Calculated properties

With DFT-r2SCAN, we obtain for Co3OF5 (Cm, no. 8) a ΔEf of -2.02 eV/atom. With DFT-r2SCAN, we obtain for Ti3Hf2S2 (C2/m, no. 12) a ΔEf of -0.97 eV/atom. Calculations on Co2GeSi2 (P-3m1, no. 164) with DFT-r2SCAN yield a ΔEf of -0.18 eV/atom. Calculations on Rh2USi2 (I4/mmm, no. 139) with DFT-r2SCAN yield a ΔEf of -0.98 eV/atom. Calculations on Fe2MnO4 (Imma, no. 74) with r2SCAN+U yield a ΔEf of -1.68 eV/atom. Experimentally, Fe2MnO4 (Fd-3m) has a formation enthalpy of -1229 kJ/mol (298 K). With DFT-PBE, we obtain for IrYGe (P-6m2, no. 187) a ΔEf of -0.81 eV/atom. With DFT-PBE, we obtain for ZnFe2 (Fd-3m, no. 227) a ΔEf of 0.17 eV/atom. With DFT-r2SCAN, we obtain for LiPaO3 (Immm) a ΔEf of -3.32 eV/atom. With r2SCAN+rVV10, we obtain for Ni4Be2BiTe (P4/nmm) a ΔEf of -0.22 eV/atom. With DFT-r2SCAN, we obtain for CrB-type YGe (Cmcm) a ΔEf of -0.98 eV/atom. Calculations on Lu2CTe (P-3m1, no. 164) with r2SCAN+rVV10 yield a ΔEf of -0.94 eV/atom. With DFT-r2SCAN, we obtain for Pb2Pd3S2 (C222, no. 21) a ΔEf of -0.47 eV/atom.